ordered Ge2.5Si4.5C (Pm), Al_Si center (site 4 of 9), sublattice concentration 1/18
functional: GGA-PBEsol
calculated HOMO-LUMO energy gap ΔE_HL: 0.000 eV

Bi2Y4AsTe (P2/m)
functional: r²SCAN+D3(BJ)
calculated band-gap energy: 0.00 eV